DFT results

BH3-adsorbed hydroxylated α-Al2O3 (0001) surface, 15.3 bridging OH groups/nm², undissociated, 0.73 molecules/nm² by rev-vdW-DF2//r2SCAN+rVV10 (remark: not checked against measurements) => E_ads (vs. ½ B2H6) -0.61 eV
a free-standing (001) film of 6 cation layers cut from polar orthorhombic (Pca21) HfO2, polar axis c, with 1 × (Cl⁻ added on the positive face and H⁺ added on the negative face) per 26 Å² cell by r2SCAN+rVV10 (remark: not checked against measurements) => polar displacement in the middle of the film as a fraction of the bulk value, along the bulk displacement direction 110 %, in-plane polar displacement of cations relative to anions at the film centre (magnitude) 0.016 Å, polar cation shift u⊥ w.r.t. anions (film center, toward the + face) 0.317 Å